Simulation summary

otherwise uncovered (10-10) surface of GaN, reaction OH* → O* + H* (decomposition of an adsorbed fragment; the group's H moves to a surface N atom that is three or more bonds from its site, and its O atom bonds to a surface Ga atom that is two bonds from its site) at two bonded surface atoms (Ga-OH and N-H), 1.32 nm² simulation cell | r²SCAN+rVV10 | d_H-N (new bond, final state) 1.02 Å | d_O-Ga (new bond, final state) 1.92 Å
rhenium [P6<sub>3</sub>/mmc], dissolved Mo | RPBE on r²SCAN geometries (remark: the same calculation in r2SCAN missed its lab check on differences between solutes) | equilibrium activation energy for diffusion by the vacancy mechanism, relative to its most stable site 4.57 eV